α-cristobalite SiO2(101) with 4.9 single silanols per nm², reaction O-AlMe2* + OH → O-AlMe(OH)* + Me (ligand's substitution by a radical; following O-H* + AlMe3 → O-AlMe2* + CH4; the grafted Al is bonded to one O and one OH of the surface), 1.63 nm² cell
functional: r²SCAN+rVV10
remark: not checked against measurements
transition-state energy (relative to the separated reactants): -2.16 eV
reverse barrier (from an intermediate): 0.41 eV
overall barrier (largest rise from any state to a later one, desorption included): 0.21 eV